Calculations on the reaction CH3CCH2N(CH3)CH3* → N(CH3)2* + CH3CCH2* on Ni/Si-terminated NiSi(111) with RPBE//rev-vdW-DF2 (remark: not checked against measurements) yield a Δ_rE for separately adsorbed species of -1.29 eV.
With HSE06-D3(BJ)//r²SCAN+rVV10, we obtain for the reaction N-H* + Hf(NMe2)4 → N-Hf(NMe2)3* + HNMe2 (Hf(NMe2)4 = tetrakis(dimethylamido)hafnium) on amorphous Si₃N₄ surface with 4.3 NH₂ nm⁻² and 4.3 NH nm⁻² (lateral cell area: 1.16 nm²) (remark: not checked against measurements; includes a surface proton's move; its edge-sharing tetrahedra may be unusually reactive; one patch of a glass that a learned potential made; the slab has a lower form) a ΔE_r for forming the adsorbed products from the non-interacting reactants of -1.04 eV, an energy of the separated products relative to the separated reactants of -0.52 eV, a ΔE_r for non-interacting reactants going to non-interacting products, with the surface annealed of -1.28 eV and an E_des of the gaseous product of 0.53 eV.
With optB88-vdW//r²SCAN+rVV10, we obtain for the reaction InMe3 → C3H8In* + H* (by C-H scission, with the H going to the surface's N; InMe3 = trimethylindium) on pristine TiN(100) (lateral cell area: 1.16 nm²) (remark: not checked against measurements) a ΔE_r for forming the adsorbed products from the non-interacting reactants of 0.00 eV.
Calculations on the H-transfer step from adsorbed (CH₃)₂NNH₂ to the Cu(111) surface, (CH₃)₂NNH₂* → CH₃N(CH₂)NH₂* + H* with r²SCAN+rVV10//rev-vdW-DF2 (remark: not checked against measurements) yield a Δ_rE for separately adsorbed species of 0.41 eV.
With optB88-vdW//rev-vdW-DF2, we obtain for the reaction CH₃NC* + O* → CH₂NC* + OH* on the Ru(0001) surface (remark: not checked against measurements) a Δ_rE for separately adsorbed species of 0.76 eV.
With rev-vdW-DF2, we obtain for the reaction RhCl(CO)* → RhCl* + CO* on Rh(111) precovered with 3.0 Cl per nm² (1.01 nm² cell) (remark: this method puts whole depositions too far uphill) a Δ_rE for separately adsorbed species of 0.52 eV.
With rev-vdW-DF2//r²SCAN+rVV10, we obtain for the reaction Ga (adatom) + In (top layer) → Ga (top layer) + In (adatom) (an adatom's exchange into the top layer) on InAs(110) surface without adsorbates (1.57 nm² slab cell) (remark: not checked against measurements) a reaction energy ΔE of -0.32 eV.
Calculations on CH₂C(O)CHC(C)O* → CC(O)CHCO* + CH₂* on Co(0001) with r²SCAN+rVV10//rev-vdW-DF2 (remark: not checked against measurements; its magnetic state may differ from rev-vdW-DF2's) yield a Δ_rE for separately adsorbed species of 1.36 eV.
Calculations on SiH₂Cl(ads) → SiHCl(ads) + H(ads) on Si-terminated PtSi(011) (axes b < a < c) with RPBE//rev-vdW-DF2 (remark: not checked against measurements) yield a Δ_rE for separately adsorbed species of -0.17 eV.
Calculations on the reaction IrO(CH2CHCH2)* → Ir(CH2CHCH2)* + O* on Ir(111) with optB88-vdW//rev-vdW-DF2 (remark: this method puts whole depositions too far uphill) yield a Δ_rE for separately adsorbed species of -0.18 eV.
With r²SCAN+rVV10//rev-vdW-DF2, we obtain for splitting of chemisorbed CCN into adsorbed C2 and a nitrogen adatom on Si-terminated Mo₃Si(110) (remark: not checked against measurements) a Δ_rE for separately adsorbed species of -0.01 eV.
Calculations on the reaction Hhfac → hfac* + H* (by O-H scission, opening one of the surface's Si-O bonds; Hhfac = hexafluoroacetylacetone (enol)) on methylated amorphous SiO₂ with 2.8 × 10¹⁴ Si-CH₃/cm² and 1.4 × 10¹⁴ OH/cm² (SiOCH model) (lateral cell area: 1.45 nm²) with HSE06-D3(BJ)//r²SCAN+rVV10 (remark: not checked against measurements; one patch of a glass that a learned potential made; the slab may have a lower form) yield a ΔE_r for forming the adsorbed products from the non-interacting reactants of 0.33 eV.